Bi2ZnO6 in P42/mnm / r2SCAN+rVV10 / net spin moment 0.00 μB per atom